Simulation summary

formula & space group & system & functional & result \\
\hline
CaZn2CdO4 & Pm & - & SevenNet-0 (machine-learned potential) & volume 14.4 Å³ per atom \\
rhombohedral BaTiO3 & R3m & -1.5% biaxial strain in the (0001) plane & DFT-PBEsol & strain normal to the (0001) plane 0.530 % \\